At the HSEsol level, phosphorus pentachloride (space group P4/nmm, no. 129) shows a theoretical VBM–CBM gap of 2.47 eV.